Calculated properties

Formula  Case  Functional  Remark  IR intensity per cell from the dynamic dipole normal to the surface [km/mol]
OH-terminated α-cristobalite SiO$_2$(101) with 4.9 single Si-OH groups per nm²  band of the skeletal bend at C bonded to three C and N (mixed with the C-C stretch of CH3 bonded to C; rock of CH3 bonded to C; the highest in wavenumber of 3 such; 5 modes per cell) at the reacting site after the step O-H* + Mo(NtBu)2(NMe2)2 → O-Mo(NtBu)2(NMe2)* + HNMe2, supercell cross-section 1.6 nm²  PBEsol  not checked against measurements; the product may have lower forms  14